Within PBEsol, V6RhPd [No. 200] is found to have a lowest q = 0 optical phonon frequency ν_opt (minus sign if imaginary) of 121.9 cm-1.
Within rev-vdW-DF2, Ga3AlSe3S [No. 156] (+0.75% (0001) biaxial strain) is found to have a volume of 24 Å3/atom.
C16H4F6P2S2 [No. 2] was studied in HSE06+D3(BJ), where its computed direct band gap equals 2.384 eV.
Pb2CdBr6 [No. 162] was studied in rev-vdW-DF2, where its ΔEf equals -1.1 eV/atom.
NbCo4Ti5 [No. 123] was studied in PBEsol, where its reflectivity at 589 nm equals 54.63 %, its absorption index k at 589 nm equals 3.229 and its index of refraction at 193 nm equals 0.714.
Within MACE-MPA-0 (machine-learned potential), CaAu2SiSe4 [No. 23] is found to have a volume of 28 Å3/atom.
M-type LuTaO4 [No. 15] (+2% (100) biaxial strain) was studied in B1WC, where its computed direct band gap equals 5.739 eV.
BeZn3TeS3 [Imm2] (Cm order with 42% unlike pairs) was studied in r2SCAN, where its me* equals 0.24 m₀.
Sc4SbTe3 [No. 25] was studied in r2SCAN+D3(BJ)-ATM, where its density of electronic states g(E) within roughly 0.2 eV on either side of the Fermi level equals 0.565 states/eV per atom.
Within MACE-MPA-0+D3(BJ) (machine-learned potential), MgSn3O4 [No. 99] (at 0.5 GPa) is found to have a volume of 17 Å3/atom.
IrSn [No. 14] was studied in HSE06, where its ΔEf equals -0.2 eV/atom.
Within r2SCAN, Ti5Ge [Cmmm] is found to have a unit-cell parameter a of 3.946 Å, a lattice constant b of 13.03 Å, a cell length c of 3.848 Å, a ρ_calc of 5.238 g/cm3 and a mean nearest-neighbor separation of 2.757 Å.
Ti2NiLi5 [No. 139] was studied in PBEsol, where its volume equals 15 Å3/atom.
Ti2Mo8AlNi [No. 2] was studied in EAM (force field), where its volume equals 16 Å3/atom.
Within CHGNet 0.3.0 (machine-learned potential), LaAlF6 [Fm-3m] (-1% uniaxial strain along [110]) is found to have a ΔE vs. the undeformed cell of 0.069 meV/atom and a uniaxial stress σ (positive in tension) of -0.142 GPa.
Within HSE06+D3(BJ), Pt3ZrTeSe7 [No. 156] (uniaxial [11-20] strain of +1.5%) is found to have a computed bandgap of 0.0 eV.
TaRu2Al6 [No. 69] was studied in r2SCAN, where its volume equals 15 Å3/atom.
Within r2SCAN+D3(BJ), Ag2SnSbSe4 [No. 10] (-1.2% (001) biaxial strain) is found to have a density of electronic states g(E) within roughly 0.2 eV on either side of the Fermi level of 0.202 states/eV per atom.
YHBrI [P-3m1] was studied in HSE06+D3(BJ), where its ΔEf equals -1.8 eV/atom.
Ti3Pt2NiSi3 [No. 156] was studied in r2SCAN, where its me* equals 1.91 m₀.
Rh4Co5Ni [No. 187] (uniaxial [11-20] strain of +3%) was studied in BEEF-vdW, where its magnetic moment equals 1.1 μB/atom.
Within r2SCAN, Sr2La2CuAgO8 [Amm2] is found to have a unit-cell parameter a of 5.554 Å, a lattice constant b of 5.561 Å, a cell length c of 12.61 Å, a ρ_calc of 6.418 g/cm3 and a mean nearest-neighbor separation of 2.117 Å.
Within EAM (force field), Mg2PdAl [P4/mmm] (remark: doubtful: it relaxed to a cell whose proportions differ from the given one's by over 8%) is found to have a volume of 19 Å3/atom.
Within r2SCAN, Li4CdN2 [No. 12] (+1.2% (0001) biaxial strain) is found to have a unit-cell parameter a of 6.302 Å, a lattice constant b of 3.638 Å, a cell length c of 7.145 Å, a ρ_calc of 3.568 g/cm3, a mean nearest-neighbor separation of 2.049 Å and a shortest bond length from Li to its first coordination sphere of 2.011 Å.